Computed values

| crystal | space group | experiment | theory | formation energy [eV per atom] |
|---|---|---|---|---|
| Ti2O3 (titanium(III) oxide) | P-4m2, #115 | Ti2O3 (R-3c): formation enthalpy = -1520 kJ/mol, or -3.151 eV/atom (298 K) | r²SCAN+rVV10 | -3.2 |